Compound; Space group; System; Functional; Surface energy [J/m^2]
MgYNi2Si2(10-10) surface; P-3m1, No. 164; t_film = 17.4 Å; MACE-MPA-0 (machine-learned potential); 1.84